We ran r2SCAN on NbWCSi in R3m ((0001) in-plane biaxial strain of +1.2%) and found that its atomic volume is 13.7 A^3/atom.